Crystal & Symmetry & Theory & Result & observed \\
\hline
rhombohedral CsHf₈N₁₀ & R3m & r2SCAN+rVV10 & density 10.34 g/cm³; cohesive energy 7.20 eV/atom; states at Fermi level 0.12 per eV per atom & - \\
Al3SbTe3 & Pmm2 & r2SCAN+D4 & density 4.43 g/cm³; energy above competing phases 11 meV/atom & - \\
Ti3TeS4 & R-3m & r2SCAN meta-GGA & density 4.14 g/cm³; energy above competing phases 36 meV/atom; cohesive energy 4.95 eV/atom; states at Fermi level 0.47 per eV per atom & - \\
tetragonal La₃BeCN₂ & P4/mmm & r2SCAN meta-GGA & density 6.17 g/cm³; cohesive energy 5.61 eV/atom; states at Fermi level 0.258 per eV per atom & - \\
trigonal RbNi₆In₃Sb₂ & P3̄m1 & DFT (PBEsol) & density 7.57 g/cm³; energy above competing phases 67 meV/atom; states at Fermi level 0.71 per eV per atom & - \\
hexagonal V₄P₃S & P6₃/mmc & r2SCAN meta-GGA & density 4.82 g/cm³; energy above competing phases 43 meV/atom; cohesive energy 4.95 eV/atom; states at Fermi level 0.30 per eV per atom & - \\
triclinic W₃SeF₁₆ & P1̄ & r2SCAN+rVV10 & density 5.21 g/cm³; energy above competing phases 25 meV/atom; cohesive energy 4.80 eV/atom & - \\
tetragonal Cs₂Sc₃MgIr₈Al₂Ge₂ & I4/mmm & r2SCAN+rVV10 & density 10.48 g/cm³; cohesive energy 5.80 eV/atom; states at Fermi level 0.349 per eV per atom & - \\
Li9Mg8Ni2 & Cmmm & r2SCAN meta-GGA & density 1.81 g/cm³; energy above competing phases 46 meV/atom; cohesive energy 1.98 eV/atom; states at Fermi level 0.44 per eV per atom & - \\
cristobalite-type boron phosphate & - & r2SCAN meta-GGA & density 2.79 g/cm³; energy above competing phases -185 meV/atom; cohesive energy 5.97 eV/atom & density = 2.81 g/cm³ \\
rhombohedral magnesium hafnate (MgHfO₃) & R3c & r2SCAN+U & density 7.33 g/cm³; energy above competing phases 32 meV/atom & - \\
hexagonal hafnium nitride (HfN) & P6₃/mmc & DFT (PBEsol) & density 13.76 g/cm³; energy above competing phases 137 meV/atom; states at Fermi level 0.17 per eV per atom & HfN (Fm-3m): density = 14 g/cm³ (theoretical density) \\
AgCuZnSnTe4 & I-4 & r2SCAN+rVV10 & density 6.00 g/cm³; energy above competing phases 25 meV/atom; cohesive energy 3.02 eV/atom; states at Fermi level 0.03 per eV per atom & - \\
cubic Sr₃Lu₂Si₃O₁₂ & Ia3̄d & r2SCAN+rVV10 & density 5.75 g/cm³; energy above competing phases -6 meV/atom; cohesive energy 6.66 eV/atom & - \\
monoclinic hafnium tritelluride (HfTe₃) & P2₁/m & r2SCAN+rVV10 & density 7.99 g/cm³; energy above competing phases 15 meV/atom; cohesive energy 4.27 eV/atom; states at Fermi level 0.30 per eV per atom & - \\
monoclinic Zr₇Sn₁₆TcO₄₇F & Cm & r2SCAN meta-GGA & density 6.42 g/cm³; energy above competing phases 125 meV/atom; cohesive energy 5.53 eV/atom & - \\
hexagonal Tm₆ZnSb₂ & P6̄2m & DFT (PBEsol) & density 9.66 g/cm³; energy above competing phases 45 meV/atom; states at Fermi level 1.21 per eV per atom & - \\
triclinic NaSi₁₉C₁₈H₁₅ & P1 & r2SCAN meta-GGA & density 2.14 g/cm³; energy above competing phases 52 meV/atom; cohesive energy 5.15 eV/atom & - \\
rhombohedral KSr₃SbO₆ & R3̄c & r2SCAN meta-GGA & density 5.11 g/cm³; energy above competing phases -1 meV/atom; cohesive energy 4.85 eV/atom & - \\
cubic Cs₃LaF₆ & Ia3̄ & r2SCAN+rVV10 & density 4.04 g/cm³; energy above competing phases 75 meV/atom; cohesive energy 4.70 eV/atom & - \\
trigonal HgZn₃Si₂₁P₃ & P3̄1m & r2SCAN+rVV10 & density 3.03 g/cm³; energy above competing phases 50 meV/atom; cohesive energy 4.23 eV/atom & - \\
monoclinic ZnMo₂O₄ & C2/c & r2SCAN meta-GGA & density 6.80 g/cm³; energy above competing phases 157 meV/atom; cohesive energy 5.14 eV/atom & - \\
tetragonal TaGaAs & P4/nmm & r2SCAN meta-GGA & density 10.69 g/cm³; energy above competing phases 82 meV/atom; cohesive energy 4.95 eV/atom; states at Fermi level 0.36 per eV per atom & - \\
orthorhombic ScSe₃ & Cmcm & rev-vdW-DF2 & density 5.53 g/cm³; energy above competing phases 37 meV/atom; states at Fermi level 0.19 per eV per atom & - \\